At the PBEsol ΔSCF on r²SCAN+rVV10 geometries level, a Ni atom (bonded to 4 C, and to Si and 2 Ni of the surface) of intact adsorbed Ni(CO)4 on pristine (010) facet of Pnma NiSi (smallest lattice constant b) (adsorbate coverage of 0.89 per nm²) (remark: not checked against measurements; the thin slab distorts; the surface is metastable, as it has a lower form; partly dissociated, with a bond stretched by over 18%; at best metastable, as a reacted form is lower; less sure for a transition metal in a compound) shows a core-level Ni 2p3/2 binding-energy shift (relative to Ni bonded to 4 C in gaseous Ni(CO)4, after adding the adsorbate-free surface's work function) of -3.00 eV.